First-principles data

monoclinic La₄PdO₇ (C2/m, #12) / r2SCAN (remark: has imaginary modes) / electronic part of the relative permittivity (εel): 5.18 / optical refractive index: 2.28 / refractive index anisotropy (Δn): 0.232 / sub-bandgap reflectance: 0.152 / high-frequency polarizability α∞: 25.8 Å³ per formula unit / highest LO frequency of the IR-active modes: 644 cm-1
rhombohedral Y₂Rh₃Ga (R3̄m, #166) / r2SCAN / phonon energy ħω below which 50% of the resistivity ρ(77 K) arises: 11 meV
TlCuAsO4 (C2/c), at 600 K / r2SCAN / phonon frequency below which 50% of the heat is carried for a grain size of 100 nm: 61 cm-1 / phonon frequency below which 90% of the heat is carried for a grain size of 100 nm: 398 cm-1
monoclinic PtSnSe₄ (P2/m, #10), conduction electrons / HSE06 + spin-orbit coupling / Seebeck coefficient (1e+18 cm⁻³ doping, 300 K): -632 μV/K / Seebeck coefficient (1e+19 cm⁻³ doping, 300 K): -434 μV/K / Seebeck coefficient (1e+20 cm⁻³ doping, 300 K): -242 μV/K / Seebeck coefficient (1e+21 cm⁻³ doping, 300 K): -78 μV/K
monoclinic Cu₂GeS₃ (Cc, #9) / r2SCAN / Fröhlich binding energy for holes: 9 meV / electron polaron binding energy (Fröhlich model): 4 meV
alpha-Zn₂V₂O₇, conduction electrons / r2SCAN + spin-orbit coupling / Seebeck coefficient (1e+18 cm⁻³ doping, 300 K): -703 μV/K / Seebeck coefficient (1e+19 cm⁻³ doping, 300 K): -504 μV/K / Seebeck coefficient (1e+20 cm⁻³ doping, 300 K): -306 μV/K / Seebeck coefficient (1e+21 cm⁻³ doping, 300 K): -110 μV/K
monoclinic AgGaTeSe (Cc, #9) / r2SCAN (remark: signs depend on the cell's orientation) / second-order non-linear optical coefficient d32: 103 pm/V / second-order non-linear optical coefficient d31: -97.9 pm/V / second-order non-linear optical coefficient d13: -32.3 pm/V / second-order non-linear optical coefficient d12: -14.0 pm/V / second-order non-linear optical coefficient d11: -12.5 pm/V / second-order non-linear optical coefficient d33: 2.88 pm/V
orthorhombic NiSeO₄ (Cmcm, #63), evaluated at temperature T = 300 K / r2SCAN+U / median mean free path Λ of thermal energy carriers: 38 nm / thermal-conductivity-weighted median phonon group velocity: 3.0 km s⁻¹ / κ-weighted median phonon relaxation time: 11 ps
AgAuF4 (I4/mcm), holes / HSE06 + spin-orbit coupling (remark: The holes are so heavy that they may hop rather than move in bands, which the calculation assumes) / maximum S²σ/τ at 300 K: 11 ×10¹⁰ W/(m K² s) / maximum S²σ/τ at 600 K: 13 ×10¹⁰ W/(m K² s) / maximum S²σ/τ at 900 K: 12 ×10¹⁰ W/(m K² s)
cubic Pd₃Se₄ (Fd3̄m, #227) / r2SCAN / Eliashberg coupling constant λ: 0.40 / relative contribution of the three lowest phonon branches to λ: 27 % / superconducting critical temperature Tc: 0.19 K / Tc (anisotropic): 0.20 K / Tc^McMillan: 0.25 K / critical temperature Tc estimated with the Allen–Dynes equation: 0.25 K
Cs2P2S6 (Immm) / r2SCAN and r2SCAN+rVV10 / highest LO frequency of the IR-active modes: 688 cm-1
orthorhombic GaO (Imm2, #44) / HSE06 / electronic part of the relative permittivity (εel): 3.87 / optical refractive index: 1.97 / refractive index anisotropy (Δn): 0.217 / sub-bandgap reflectance: 0.106 / high-frequency polarizability α∞: 3.57 Å³ per formula unit
orthorhombic InWO₄ (Cmmm, #65) / r2SCAN+U / frequency of the highest phonon mode: 845 cm-1 / mean vibrational frequency: 367 cm-1 / equivalent Debye temperature for the first phonon frequency moment: 705 K / largest phonon band gap: 0 cm-1 / vibrational energy at 0 K: 68.3 meV atom⁻¹ / constant-volume specific heat (Cv, 298 K): 0.311 kJ/(kg K)
α-Sn (Fd-3m) / HSE06 + spin-orbit coupling / intrinsic carrier density at 300 K: 1.9e+18 cm^-3 / intrinsic carrier density at 600 K: 9.2e+18 cm^-3 / intrinsic carrier density at 900 K: 2.1e+19 cm^-3
trigonal Ba₃Bi₂MgO₉ (P3̄m1, #164) / r2SCAN / computed band gap: 0.0 eV
cubic In₃GaO₆ (Ia3̄, #206) / r2SCAN / mean on-site force constant Φii of In: 280 N/m / mean on-site force constant Φii of Ga: 207 N/m / mean on-site force constant Φii of O: 196 N/m